Computed values

At the hybrid DFT (HSE06) level, a Li2KAs(100) slab in Pmmn, orthorhombic (d_slab = 8.9 Å) shows an ionization energy of 3.83 eV.